First-principles data

Crystal; Space group; Case; Functional; Remark; Result
O vacancy near the interface of SiO2 on polar 4H-SiC surfaces; -; depth 3.8 Å in a-SiO2 from interface 2 with the C face (000-1) of 4H-SiC, site with 2 Si neighbours; hybrid DFT (HSE06); "one site in one model; this method missed its lab check; includes rebonding"; configuration-coordinate difference ΔQ between the +2 and 0 charge states 15.9 amu^½ Å
ferroelectric orthorhombic hafnia; -; Ta_Hf, M_tot = 1 μ_B at q = 0, M_tot = 2 μ_B at q = -1; DD-r²SCAN; -; "configuration-coordinate difference ΔQ between the q = 0 and q = -1 equilibrium geometries 1.48 amu^½ Å; max. atomic displacement, 0/-1 0.13 Å"
monoclinic gallium(III) oxide; -; H_i–v_O, O site type: 4 × Ga at mean 2.01 Å, spin polarization 0 μB at q = +3 and 1 μB at q = +2, metastable minimum used for q = +2; HISS; "one charge is never the lowest (negative U); the pair isn't bound at some charges"; "configuration-coordinate difference ΔQ between the q = +3 and q = +2 equilibrium geometries 3.64 amu^½ Å; max. atomic displacement, +3/+2 0.44 Å"
silicon; -; As_i, M_tot = 0 μ_B at q = +3, M_tot = 1 μ_B at q = +2; DFT (r2SCAN); "the same atoms are lower as another defect; it has rearranged away from the named sites; one charge is never the lowest (negative U)"; "configuration-coordinate difference ΔQ between the q = +3 and q = +2 equilibrium geometries 6.10 amu^½ Å; max. atomic displacement, +3/+2 0.71 Å"
alpha-aluminum oxide; -; Ir_i, spin state with total moment 0 μB for defect charge +3 and 1 μB for defect charge +2, metastable form of the defect at charge +3; hybrid DFT (HSE06); the same atoms are lower as another defect; "configuration-coordinate difference ΔQ between the q = +3 and q = +2 equilibrium geometries 1.83 amu^½ Å; max. atomic displacement, +3/+2 0.22 Å"
beta-silicon nitride; P6_3/m; Au_i, M_tot = 1 μ_B at q = 0, M_tot = 0 μ_B at q = -1; HISS; -; "configuration-coordinate difference ΔQ between the q = 0 and q = -1 equilibrium geometries 1.23 amu^½ Å; max. atomic displacement, 0/-1 0.11 Å"
α-quartz silicon dioxide; P3_221; Bi_Si, M_tot = 1 μ_B at q = 0, M_tot = 0 μ_B at q = -1; hybrid DFT (HSE06); -; "configuration-coordinate difference ΔQ between the q = 0 and q = -1 equilibrium geometries 14.48 amu^½ Å; max. atomic displacement, 0/-1 1.59 Å"
zincblende SiGe; -; v_Si–B_Ge, alloy with ordered site occupancy, spin-only moment 1 μ_B at charge state 0, 2 μ_B at charge state -1; hybrid DFT (HSE06); the spin is unsure; "configuration-coordinate difference ΔQ between the q = 0 and q = -1 equilibrium geometries 3.44 amu^½ Å; max. atomic displacement, 0/-1 0.20 Å"
gallium(III) nitride; -; v_N–Sc_Ga, M_tot = 0 μ_B at q = +1, M_tot = 1 μ_B at q = 0; DFT (r2SCAN); -; "configuration-coordinate difference ΔQ between the q = +1 and q = 0 equilibrium geometries 2.29 amu^½ Å; max. atomic displacement, +1/0 0.13 Å"
germanium; -; Mn_i, M_tot = 5 μ_B at q = +2, M_tot = 4 μ_B at q = +1; HISS; -; "configuration-coordinate difference ΔQ between the q = +2 and q = +1 equilibrium geometries 1.59 amu^½ Å; max. atomic displacement, +2/+1 0.07 Å"
4H-silicon carbide; P6_3mc; S_C, hexagonal C site, spin moment 0 μB in charge state +2 and 1 μB in charge state +1; hybrid DFT (HSE06); -; "configuration-coordinate difference ΔQ between the q = +2 and q = +1 equilibrium geometries 1.26 amu^½ Å; max. atomic displacement, +2/+1 0.20 Å"
IGZO; P2/m; v_O–Al_Zn, cation-ordered cell, O site with 3 In + 1 Zn neighbours and average bond length 2.12 Å, M = 0 μB at charge +3, M = 1 μB at charge +2; hybrid DFT (HSE06); "one charge is never the lowest (negative U); the pair isn't bound at some charges"; "configuration-coordinate difference ΔQ between the q = +3 and q = +2 equilibrium geometries 3.52 amu^½ Å; max. atomic displacement, +3/+2 0.17 Å"